Computed values

YCoSi₂ in Cmcm, #63, (001) surface plane, treated as non-magnetic by r²SCAN -> work function 4.11 eV
MnVBO₄ in Pnma, #62 by r²SCAN+U -> largest atomic moment 4.17 μB, magnetisation 0.00 T, lead of parallel spins over the best other order -24 meV per magnetic atom
Ru₂MnAl in Fm3̄m, #225 by r²SCAN -> magnetic moment 0.00 μB/atom
NiCu2GeP4 in Cm by r²SCAN+rVV10 -> formation energy -0.06 eV/atom